DFT results

YZr in Cmcm / DFT-r2SCAN / shear modulus μ 35.6 GPa / Young's modulus of elasticity 88.9 GPa / negative ratio of transverse to axial strain 0.25 / calculated density 5.36 g/cm3 / bulk modulus (K) 58.7 GPa / elastic anisotropy index Aᵁ 0.23
Zr4FeIr in I422 / DFT-r2SCAN / unscreened plasma frequency 2.28 eV / rms electron group velocity at E_F 2.25 ×10⁵ m/s / ρλ 24.1 ×10⁻¹⁶ Ω m² / plasma frequency along the direction where it is lowest 2.25 eV / largest intraband plasma frequency 2.34 eV / ρ_0λ along the best axis 23.9 ×10⁻¹⁶ Ω m²
Ca-Cu-Au compound CaCuAu11 in C2/m / DFT-r2SCAN / real part of the relative permittivity at 633 nm -10 / imaginary part of the dielectric function at 633 nm 9.3
La3Rh2Pd2Ge4 in Immm / DFT-r2SCAN / heat of formation -1.0 eV per atom
BaCaB2O5 in P21/c / DFT-r2SCAN / volume per atom 14 Å^3/atom
scandium plutonium chloride (ScPuCl6) in C2/m / r2SCAN+rVV10 / saturation magnetisation μ_0M_s 0.27 T
LiVO2Cl2 in P21 / DFT-r2SCAN / hull distance 33 meV per atom / cohesive energy E_c 4.50 eV per atom / calculated density 2.73 g/cm3
Y-Co-Sn compound Y6Co2Sn in Immm / DFT-r2SCAN / bandgap calculated with spin–orbit coupling (SOC) 0.00 eV